First-principles data

## GaScO$_{3}$(10$\bar{1}$0) surface (P6$_{3}$/mmc), 11.4 Å thick film
PBEsol results
theoretical band gap: 1.39 eV

## Ni$_{2}$Pd$_{2}$Pt$_{5}$FeCoMn (Pm)
HSE06 results
remark: doubtful: it includes the strain energy of another functional's geometry
formation energy: -0.32 eV/atom

## SnAuPd$_{3}$(001) surface (C2/c), 4.6 Å thick film
r²SCAN results
work function: 4.95 eV

## Zn$_{2}$AuLa$_{3}$ (P4/mmm)
r²SCAN results
formation energy: -0.51 eV/atom

## RhBiSe (P213), (001) surface, 12.6 Å film
r2SCAN+D3(BJ)-ATM results
electron affinity: 4.49 eV

## InSc$_{3}$S (R$\bar{3}$m), Bi$_\text{In}$, substituted fraction x = 1/7
HSE06 results
remark: doubtful: it includes the strain energy of another functional's geometry
substitution energy: 0.54 eV

## CoRu$_{5}$Ta$_{4}$ (C2/m)
PET-OMat-S (machine-learned potential) results
formation energy: -0.30 eV/atom

## Cd$_{3}$MgSeTe$_{3}$ (P3m1), V$_\text{Cd}$[0] (next to 1 Se and 3 Te), 32-atom supercell, elemental reference states
SevenNet-l3i5 (machine-learned potential) results
formation energy: 1.61 eV